Simulation summary

At the ωB97M-V/SMD//B3LYP-D4 with no outer waters level, Hf(C6H5O7)(OH)2(H2O)2⁻ (aq) (capped octahedral, singlet, ligand bound by 1 alcohol O and 2 carboxyl O, protonated at carboxyl O; ligand, in any protonation state: citrate) shows a Wiberg bond order from Hf to the ligand's alcohol O of 0.54, a lowest Wiberg bond order from Hf to the ligand's carboxyl O of 0.40, a highest Wiberg bond order from Hf to the ligand's carboxyl O of 0.50, a lowest Wiberg bond order from Hf to hydroxide of 0.77, a highest Wiberg bond order from Hf to hydroxide of 0.78 and a Wiberg bond order from Hf to water of 0.30.